Calculated properties

At the r²SCAN+U level, Mn3Fe2O8 (manganese iron oxide) in Pmn21, #31 shows a mean Bader charge (Mn) of 1.91 e, a mean Bader charge (Fe) of 1.84 e and a mean Bader charge (O) of -1.18 e.

At the r²SCAN level, the Ti-V-Rh compound TiV2Rh in F-43m, #216 shows a colour CIELAB (L*) of 84, a colour CIELAB (a*) of -7, a colour CIELAB (b*) of 3 and a colour CIELAB (C*) of 7.

At the HSE level, Y3Sb5O12 in I-43m, #217 shows a computed least direct gap of 4.26 eV, a computed band gap with spin-orbit coupling of 4.23 eV and a computed least direct gap with spin-orbit coupling of 4.25 eV.

At the r²SCAN level, V2Co3Ni3 in Pmmm shows a resistivity times mean free path along worst axis of 21.2 ×10⁻¹⁶ Ω m² and a spin polarisation of current of -32 %.

According to r²SCAN, the Ca-Hf-Ir compound CaHf2Ir2 in I4/mmm, #139 has a volume of 21.9 Å³ per atom.

According to r²SCAN, the Cu-Ga-Al compound Cu5GaAl2 in I4/mmm, #139 has a quadrupole coupling size (Al) of 1.13 MHz and a highest NQR line (Al) of 0.339 MHz.

At the r²SCAN level, NaNbN2 (sodium niobium nitride) in R-3m, #166 shows a quadrupole coupling size (Nb) of 11.9 MHz, a highest NQR line (Nb) of 1.98 MHz, a field gradient Vzz (N) of 0.59 ×10²¹ V/m², a field gradient's asymmetry (N) of 0.00, a quadrupole coupling size (N) of 0.290 MHz and a highest NQR line (N) of 0.217 MHz.

At the r²SCAN+rVV10 level, C22H36CuN6O12 in P-1, #2 shows an other spins edge below the valence band top of 0.28 eV and an other spins edge above the conduction band bottom of 1.25 eV.

At the r²SCAN level, BaOs2O6 (barium osmium oxide) in P-31m, #162 shows a mean Bader charge (Ba) of 1.71 e, a mean Bader charge (Os) of 2.32 e and a mean Bader charge (O) of -1.06 e.

According to r²SCAN, Sc6PdGe2 in P-62m has a states at the Fermi level per eV per atom of its element (Sc 3d) of 0.64, a states at the Fermi level per eV per atom of its element (Pd 4d) of 0.15, a states at the Fermi level per eV per atom of its element (Ge 4s) of 0.010 and a states at the Fermi level per eV per atom of its element (Ge 4p) of 0.16.

At the r²SCAN level, the Sc-Zr compound ScZr4 in Imma, #74 shows an electrons per atom (filled shells, Sc 3d) of 1.7, a band centre from the Fermi level (filled shells, Sc 3d) of -1.18 eV, an electrons per atom (filled shells, Zr 4d) of 3.2 and a band centre from the Fermi level (filled shells, Zr 4d) of -1.28 eV.

At the r²SCAN level, Ba2ZnGe2 (barium zinc germanide) in C2/m, #12 shows a mean Bader charge (Ba) of 1.17 e, a mean Bader charge (Zn) of -0.11 e and a mean Bader charge (Ge) of -1.12 e.

At the r²SCAN level, the Sr-Pd-In compound Sr3Pd3In in Cmcm, #63 shows an energy of formation of -0.65 eV per atom.

At the r²SCAN+U shifted to the HSE06 gap level, MnPtO4 (manganese platinum oxide) in P21/c, #14 shows a refractive index at 589 nm (at 23° from c) of 3.40, a refractive index at 589 nm (along b) of 3.46 and a refractive index at 589 nm (at 43° from a) of 3.62.

According to r²SCAN+U, Ho2Fe2O7 (holmium iron oxide) in Fd-3m, #227 (remark: 4f levels left out) has a computed band gap of 0.00 eV.

At the HSE level, La2PdPt3Sb4 (lanthanum palladium platinum antimonide) in P-4m2, #115 shows a computed band gap of 0.00 eV.

According to r²SCAN, Y3CBi in Pm-3m, #221 has a wavelength (dip in reflectance) of 540 nm and a reflectance (dip in reflectance) of 28 %.

According to r²SCAN+rVV10 shifted to the HSE06 gap, RbPuSnSe3 (rubidium plutonium tin selenide) in P21/m, #11 has a refractive index at long wavelengths of 2.52, an electronic permittivity of 6.36, a refractive index at 589 nm of 2.78, a birefringence at long wavelengths of 0.442, a birefringence at 589 nm of 0.742 and an onset of direct absorption at 1 per μm of 1.81 eV.

At the r²SCAN+rVV10 level, In2SnSbTe4 in P2/m, #10 shows a unscreened plasma energy of free electrons of 3.96 eV, a least unscreened plasma energy over polarisations of 3.88 eV, a lowest plasmon of 14.65 eV, a plasmonic quality −ε1/ε2 at 633 nm of 0.27, a sunlight absorbed by an opaque piece of 34 % and a daylight through a 10 nm film of 14 %.

At the r²SCAN level, the Au-Zn-Sn compound Au8ZnSn2 in C2/m, #12 shows a field gradient Vzz (Zn) of -3.49 ×10²¹ V/m², a field gradient's asymmetry (Zn) of 0.28, a quadrupole coupling size (Zn) of 10.3 MHz, a highest NQR line (Zn) of 3.04 MHz, a field gradient Vzz (Sn) of 5.11 ×10²¹ V/m² and a field gradient's asymmetry (Sn) of 0.87.

According to r²SCAN, Sr7Cu44As23 (strontium copper arsenide) in Fm-3m, #225 has a plasma frequency of 1.58 eV, a rms Fermi velocity of 2.04 ×10⁵ m/s and a resistivity times mean free path of 44.8 ×10⁻¹⁶ Ω m².

At the r²SCAN level, TlSmW2O8 in C2/c shows a shear modulus of 45.5 GPa, a Young's modulus of 119 GPa, a Poisson ratio of 0.31, a density of 8.57 g/cm³, a hydrostatic bulk modulus of 101 GPa and a universal anisotropy index of 0.43.

At the r²SCAN+U level, beta-disodium manganese diphosphate shows a mean electron mass of 0.52 electron masses.

At the r²SCAN+rVV10 level, FrYSe2 (francium yttrium selenide) in R-3m, #166 shows a computed band gap of 2.14 eV.

At the r²SCAN level, Sc6Sn2ON in Fm-3m, #225 shows a reflectance (450 nm) of 33 %, a reflectance (550 nm) of 32 %, a reflectance (633 nm) of 37 % and a reflectance (650 nm) of 46 %.

According to r²SCAN+rVV10, the In-Sn-Bi compound In2Sn2Bi3 in Cmmm, #65 has an electrons per atom (filled shells, In 5s) of 1.4, a band centre from the Fermi level (filled shells, In 5s) of -4.50 eV, an electrons per atom (filled shells, In 5p) of 1.7, an electrons per atom (filled shells, Sn 5s) of 1.6, a band centre from the Fermi level (filled shells, Sn 5s) of -6.71 eV and an electrons per atom (filled shells, Sn 5p) of 2.4.

At the r²SCAN+rVV10 level, the Sr-Au-Bi compound SrAu2Bi2 in I4/mmm, #139 shows a field gradient Vzz (Sr) of 3.77 ×10²¹ V/m², a field gradient's asymmetry (Sr) of 0.00, a quadrupole coupling size (Sr) of 27.8 MHz, a highest NQR line (Sr) of 4.63 MHz, a field gradient Vzz (Bi) of -38.8 ×10²¹ V/m² and a field gradient's asymmetry (Bi) of 0.00.

At the r²SCAN+rVV10 level, CuScSnTe3 (copper scandium tin telluride) in Cmcm, #63 shows a field gradient Vzz (Cu) of 0.58 ×10²¹ V/m², a field gradient's asymmetry (Cu) of 0.46, a quadrupole coupling size (Cu) of 3.11 MHz, a highest NQR line (Cu) of 1.61 MHz, a field gradient Vzz (Sc) of -1.37 ×10²¹ V/m² and a field gradient's asymmetry (Sc) of 0.25.

At the r²SCAN level, Sr4SnRuO8 (strontium tin ruthenium oxide) in P4/mmm, #123 shows a site moments (Ru) of 1.15 μB.

According to r²SCAN+rVV10, C10H40Mn2N10S6Sn2 in P-1, #2 has a mean Bader basin volume (N) of 13.4 Å³, a mean Bader basin volume (H) of 5.3 Å³, a mean Bader basin volume (Mn) of 11.1 Å³, a mean Bader basin volume (Sn) of 18.1 Å³, a mean Bader basin volume (C) of 7.8 Å³ and a mean Bader basin volume (S) of 34.9 Å³.

At the r²SCAN+rVV10 level, K3Ag2Cl6 (potassium silver chloride) in I4/mmm, #139 shows a states at the Fermi level of 0.12 per eV per atom.

According to r²SCAN, the La-Sc-Zr-Ir compound LaScZrIr2 in I-4m2, #119 has a nearest neighbours (Ir–Ir) of 2.63 Å, a nearest neighbours (Sc–Ir) of 2.70 Å, a nearest neighbours (Zr–Ir) of 2.70 Å and a nearest neighbours (La–Ir) of 3.39 Å.